| formula | space group | case | functional | remark | principal ³¹P hyperfine value (smallest in size) [MHz] | principal ³¹P hyperfine value (middle in size) [MHz] | principal ³¹P hyperfine value (largest in size) [MHz] |
|---|---|---|---|---|---|---|---|
| zinc blende GaP | F4̄3m | gallium-on-phosphorus antisite defect, charge 0, spin 1, about C3v symmetry, nucleus: P with 4 Ga at 2.36 Å, 7.72 Å from the atom with the most spin, mean of 6 alike | HSE | the ground state is unsure; the isotropic part lacks core polarization | 5.01 | 5.19 | 15.5 |